First-principles data

r2SCAN+rVV10 run on one Zr atom on free-standing graphene with a divacancy whose 4 rim atoms are each terminated by one H, adsorption minimum, periodically repeated 74-atom sheet finished: work function of the atom-bearing side = 3.64 eV
rev-vdW-DF2 run on adlayer of EtCp on Rh(211), lateral cell area: 1.78 nm² finished: work function at an adsorbate density of 0.6 nm⁻² = 4.58 eV, average Bader charge per adsorbate at a coverage of 0.6 nm⁻² = -0.10 e, work function at an adsorbate density of 1.1 nm⁻² = 4.28 eV, average Bader charge per adsorbate at a coverage of 1.1 nm⁻² = -0.15 e, work function at an adsorbate density of 1.7 nm⁻² = 3.95 eV, average Bader charge per adsorbate at a coverage of 1.7 nm⁻² = -0.20 e
r2SCAN+rVV10 run on single Rh adatom on freestanding monolayer graphene with a divacancy edged by 4 alternating N and O dopants, adsorption minimum, periodically repeated 70-atom sheet finished: work function of the atom-bearing side = 3.79 eV
rev-vdW-DF2 run on P/Mo(110) adlayer system with atomic P, lateral cell area: 1.12 nm² finished: work function at an adsorbate density of 0.9 nm⁻² = 4.95 eV, average Bader charge per adsorbate at a coverage of 0.9 nm⁻² = -0.74 e, work function at an adsorbate density of 2.7 nm⁻² = 5.16 eV, average Bader charge per adsorbate at a coverage of 2.7 nm⁻² = -0.72 e, work function at an adsorbate density of 5.3 nm⁻² = 5.52 eV, average Bader charge per adsorbate at a coverage of 5.3 nm⁻² = -0.61 e